GGA-PBEsol gives the band of the symmetric C-H stretch of CH3 bonded to O (one mode per cell) at the reacting site after the step O-H* + SiMe3(OMe) → O-SiMe2(OMe)* + CH4 on α-cristobalite SiO2(101) with 4.9 single silanols per nm² (1.6 nm² cell) (remark: not checked against measurements; the product may have lower forms) an IR intensity per cell with the field normal to the surface of 23 km/mol.